Simulation summary

HSE run on tetragonal MnBeZn2S4 (I-42m, tetragonal) finished: magnetic moment = 0.6 μB/atom
rev-vdW-DF2 run on WAsBi (I4/mmm), on the lattice of WSbBi finished: density of states within about 0.2 eV of the Fermi level = 0.640 states/eV per atom
rVV10 run on triclinic C5H7N11O6 (P-1, triclinic), 2 GPa finished: lowest optical phonon at the zone centre (negative if imaginary) = 51.07 cm⁻¹
r²SCAN run on monoclinic BaHfAsPO8 (Cm, monoclinic), under biaxial strain of +2.4% in the (100) plane finished: mean in-plane stress, positive in tension = 3.610 GPa
HSE06+D3(BJ) run on triclinic CuAgN2C2O2 (P-1, triclinic), P-1 atomic arrangement with 0% mixed pairs finished: theoretical band gap = 0.0 eV
r²SCAN run on trigonal MoRuIrO6 (P3m1, trigonal) finished: magnetic moment = 0.2 μB/atom
r²SCAN run on monoclinic ordered Ga0.8Al0.2Sb (Cm, monoclinic), +1.5% uniaxial deformation along [0001], cell otherwise fixed finished: energy relative to the unstrained cell = 2.095 meV/atom, uniaxial stress, positive in tension = 1.592 GPa
GGA-PBEsol run on monoclinic Pb2Zn2Se3Te (C2, monoclinic) finished: formation energy = -0.4 eV/atom